First-principles data

Within HSE06, a defect pair of a Si antisite on the C site and an interstitial O atom in 4H-silicon carbide (4H polytype, charge +1, spin 1/2, on the quasi-cubic site of C, about C1 symmetry, nucleus: C with 4 Si at 1.89 to 1.91 Å, 2.88 Å from the atom with the most spin) (remark: this charge is never the stable one) is found to have a smallest-magnitude principal value of the ¹³C hyperfine tensor of 71.8 MHz, an intermediate-magnitude principal value of the ¹³C hyperfine tensor of 72.5 MHz, a ¹³C hyperfine tensor eigenvalue with the largest absolute value of 114 MHz and a part of the ¹³C hyperfine constant a_iso due to core-electron spin polarization of -14.3 MHz.